When Au5Sc3 (space group No. 123) is calculated with r2SCAN meta-GGA, the states at the Fermi level is 0.45 per eV per atom.

When La4Zn (space group I4/mmm) is calculated with r2SCAN meta-GGA, the volume is 34 Å³ per atom.

We ran r2SCAN+rVV10 on CsPdS (space group C2/m) and found that its volume is 29 Å³ per atom.

We ran r2SCAN meta-GGA on Rh6VMg5 (space group No. 65) and found that its plasma frequency is 4.69 eV, its rms Fermi velocity is 5.04 ×10⁵ m/s, its resistivity times mean free path is 12.2 ×10⁻¹⁶ Ω m², its lowest plasma frequency is 4.50 eV, its highest plasma frequency is 4.94 eV and its resistivity times mean free path along best axis is 11.0 ×10⁻¹⁶ Ω m².